Computed values

We ran PET-OMat-S (machine-learned potential) on BeFe2Si in No. 123 and found that its second-order elastic constant C44 is 130.0 GPa, its ν (Hill average) is 0.276, its longitudinal sound speed in the polycrystalline material is 7.346 km s⁻¹, its aggregate shear-wave velocity V_S is 4.085 km s⁻¹ and its Debye temperature derived from elastic moduli is 633.8 K.
We ran MACE-MPA-0 (machine-learned potential) on BiCeORu in No. 129 and found that its second-order elastic constant C44 is 56.21 GPa, its ν (Hill average) is 0.299, its longitudinal sound speed in the polycrystalline material is 4.034 km s⁻¹, its aggregate shear-wave velocity V_S is 2.161 km s⁻¹ and its Debye temperature derived from elastic moduli is 267.2 K.
When LiNbIrTl in F-43m is calculated with vdW-DF-C09, the second-order elastic constant C44 is 74.63 GPa, the ν (Hill average) is 0.349, the longitudinal sound speed in the polycrystalline material is 4.342 km s⁻¹, the aggregate shear-wave velocity V_S is 2.091 km s⁻¹ and the Debye temperature derived from elastic moduli is 276.9 K.
We ran PET-OMat-S (machine-learned potential) on CaAuZn2Ga in I4mm and found that its second-order elastic constant C44 is 17.72 GPa, its ν (Hill average) is 0.390, its longitudinal sound speed in the polycrystalline material is 3.426 km s⁻¹, its aggregate shear-wave velocity V_S is 1.454 km s⁻¹ and its Debye temperature derived from elastic moduli is 179.7 K.
We ran PET-OMat-S+D3(BJ) (machine-learned potential) on Sc4In3N7 in I4mm and found that its second-order elastic constant C44 is 126.2 GPa, its ν (Hill average) is 0.233, its longitudinal sound speed in the polycrystalline material is 7.505 km s⁻¹, its aggregate shear-wave velocity V_S is 4.431 km s⁻¹ and its Debye temperature derived from elastic moduli is 640.4 K.
When Ag3AuBa2Ge4 in No. 115 is calculated with PET-OMAD-S (machine-learned potential), the second-order elastic constant C44 is 22.00 GPa, the ν (Hill average) is 0.340, the longitudinal sound speed in the polycrystalline material is 3.458 km s⁻¹, the aggregate shear-wave velocity V_S is 1.704 km s⁻¹ and the Debye temperature derived from elastic moduli is 202.5 K.
We ran SevenNet-0 (machine-learned potential) on AsMnNaO4 in No. 82 and found that its second-order elastic constant C44 is 20.94 GPa, its ν (Hill average) is 0.311, its longitudinal sound speed in the polycrystalline material is 4.241 km s⁻¹, its aggregate shear-wave velocity V_S is 2.223 km s⁻¹ and its Debye temperature derived from elastic moduli is 290.6 K.
We ran PET-OMat-S (machine-learned potential) on Cr2HfIn in No. 123 (remark: not the ground state) and found that its second-order elastic constant C44 is 88.86 GPa, its ν (Hill average) is 0.259, its longitudinal sound speed in the polycrystalline material is 4.356 km s⁻¹, its aggregate shear-wave velocity V_S is 2.484 km s⁻¹ and its Debye temperature derived from elastic moduli is 320.3 K.
We ran SevenNet-0 (machine-learned potential) on O6RuScSr2 in No. 123 and found that its second-order elastic constant C44 is 51.21 GPa, its ν (Hill average) is 0.297, its longitudinal sound speed in the polycrystalline material is 6.336 km s⁻¹, its aggregate shear-wave velocity V_S is 3.405 km s⁻¹ and its Debye temperature derived from elastic moduli is 479.2 K.
When NbPd2Pt5 in No. 139 is calculated with PET-OMAD-S (machine-learned potential), the second-order elastic constant C44 is 98.99 GPa, the ν (Hill average) is 0.345, the longitudinal sound speed in the polycrystalline material is 4.417 km s⁻¹, the aggregate shear-wave velocity V_S is 2.147 km s⁻¹ and the Debye temperature derived from elastic moduli is 290.7 K.
We ran SevenNet-0 (machine-learned potential) on Y2AuPt3 in P4mm and found that its second-order elastic constant C44 is 15.05 GPa, its ν (Hill average) is 0.399, its longitudinal sound speed in the polycrystalline material is 3.286 km s⁻¹, its aggregate shear-wave velocity V_S is 1.347 km s⁻¹ and its Debye temperature derived from elastic moduli is 167.6 K.
We ran PET-OMat-S (machine-learned potential) on IrTa2 in No. 139 and found that its second-order elastic constant C44 is 47.43 GPa, its ν (Hill average) is 0.425, its longitudinal sound speed in the polycrystalline material is 3.830 km s⁻¹, its aggregate shear-wave velocity V_S is 1.382 km s⁻¹ and its Debye temperature derived from elastic moduli is 181.6 K.